Computed values

Formula & Space group & Functional & Remark & Calculated band gap [eV] \\
\hline
HoBi$_2$O$_4$Br & #123 & HSE06 & 4f levels left out & 2.25 \\